First-principles data

When a free-standing (011) film of 8 cation layers cut from polar orthorhombic (Pca21) Hf0.5Zr0.5O2 (polar axis c, Hf and Zr in alternate planes, with 3 NH3 taken up on each face per 37 Å² cell) is calculated with r2SCAN+rVV10 (remark: not checked against measurements; includes the effect of the field from its faces' net charge; it may have no barrier to the lower form; only metastable), the excess energy over the most stable geometry identified for the same slab is 11 meV per cation.